Task: estimate the r2SCAN+rVV10 result for a lone Co adatom on two epitaxial Pt monolayers strained to the in-plane lattice of the underlying Ru(0001) (remark: the added element's arrangement is assumed).
Answer: energy in the hcp hollow less that in the fcc hollow 0.013 eV